Simulation summary

1. nickel molybdenum oxide Ni<sub>2</sub>MoO<sub>6</sub> (space group P-1): r²SCAN+U enthalpy of formation -1.26 eV atom⁻¹
2. La5Ti4OsO18 (space group R3): r²SCAN+U enthalpy of formation -3.35 eV atom⁻¹
3. LiAgGeO<sub>2</sub> (space group Cm): DFT-r2SCAN enthalpy of formation -1.50 eV atom⁻¹
4. barium yttrium copper oxide BaYCuO<sub>3</sub> (space group C2/c): DFT-r2SCAN enthalpy of formation -2.66 eV atom⁻¹
5. bismuth iridium oxide Bi<sub>2</sub>IrO<sub>7</sub> (space group P-1): r²SCAN+rVV10 enthalpy of formation -0.93 eV atom⁻¹
6. V<sub>6</sub>InGa intermetallic (space group Pm-3): DFT-r2SCAN enthalpy of formation -0.10 eV atom⁻¹
7. LaNi2O3(NO2) (space group P-1): r²SCAN+U enthalpy of formation -1.59 eV atom⁻¹
8. Ba<sub>3</sub>Mn<sub>2</sub>As<sub>2</sub>Te<sub>2</sub> (space group R-3m): r²SCAN+rVV10 enthalpy of formation -1.38 eV atom⁻¹
9. ScHfPt<sub>6</sub> intermetallic (space group R-3m): DFT-r2SCAN enthalpy of formation -1.12 eV atom⁻¹
10. Fe3GaO6 (space group P21/c): r²SCAN+U enthalpy of formation -1.81 eV atom⁻¹
11. samarium silver uranium oxide SmAgUO<sub>5</sub> (space group P-1): DFT-r2SCAN enthalpy of formation -2.90 eV atom⁻¹
12. antiperovskite Fe<sub>3</sub>NiN: DFT-r2SCAN enthalpy of formation -0.05 eV atom⁻¹
13. NaInS2 (space group I-42d): r²SCAN+rVV10 enthalpy of formation -1.05 eV atom⁻¹
14. Rb<sub>2</sub>K<sub>2</sub>TiSiF<sub>12</sub> (space group P-3m1): DFT-r2SCAN enthalpy of formation -3.47 eV atom⁻¹
15. cesium indium telluride CsIn<sub>3</sub>Te<sub>4</sub> (space group P4/mcc): r²SCAN+rVV10 enthalpy of formation -0.64 eV atom⁻¹
16. Nb2WMn (space group Fm-3m): revTPSS enthalpy of formation -0.02 eV atom⁻¹
17. La<sub>2</sub>SbO<sub>5</sub> (space group P-1): r²SCAN+rVV10 enthalpy of formation -2.98 eV atom⁻¹
18. yttrium chromium nitride Y<sub>3</sub>CrN<sub>5</sub> (space group P4/nmm), spin-unpolarized: DFT-r2SCAN enthalpy of formation -1.37 eV atom⁻¹
19. magnesium titanium oxide MgTi<sub>3</sub>O<sub>4</sub> (space group Cm): r²SCAN+U enthalpy of formation -2.68 eV atom⁻¹
20. cobalt silver arsenide CoAgAs (space group P4/nmm): r²SCAN+rVV10 enthalpy of formation 0.03 eV atom⁻¹
21. calcium copper oxide Ca<sub>3</sub>Cu<sub>8</sub>O<sub>11</sub> (space group Pmmn): r²SCAN+U+rVV10 enthalpy of formation -1.46 eV atom⁻¹
22. Ge<sub>5</sub>OSe<sub>4</sub> (space group P-3): DFT-r2SCAN enthalpy of formation -0.42 eV atom⁻¹
23. lead chloride PbCl<sub>2</sub> (space group Fm-3m): DFT-r2SCAN enthalpy of formation -1.38 eV atom⁻¹ [experimental value: PbCl2 (orthorhombic, Pnma): formation enthalpy = -359 kJ/mol]
24. yttrium hafnium tin nitride YHfSnN<sub>3</sub> (space group C2/m): r²SCAN+rVV10 enthalpy of formation -1.40 eV atom⁻¹
25. lithium indium oxide Li<sub>4</sub>InO<sub>2</sub> (space group P-3m1): DFT-r2SCAN enthalpy of formation -1.68 eV atom⁻¹
26. yttrium platinum arsenide YPtAs (space group P6<sub>3</sub>/mmc): DFT-r2SCAN enthalpy of formation -1.36 eV atom⁻¹
27. VO2F (space group P1): DFT-r2SCAN enthalpy of formation -2.62 eV atom⁻¹
28. Sc3Si4Bi3 (space group Pmmn): r²SCAN+rVV10 enthalpy of formation -0.39 eV atom⁻¹
29. nickel vanadium oxide NiVO<sub>2</sub> (space group R-3m): DFT-HSE06 enthalpy of formation -1.95 eV atom⁻¹
30. Au2SnMoS6 (space group Imm2): r²SCAN+rVV10 enthalpy of formation -0.11 eV atom⁻¹
31. Sc2B (space group Pmmm): DFT-r2SCAN enthalpy of formation -0.36 eV atom⁻¹
32. ruthenium carbide Ru<sub>4</sub>C (space group R-3m), spin-unpolarized: DFT-r2SCAN enthalpy of formation 0.14 eV atom⁻¹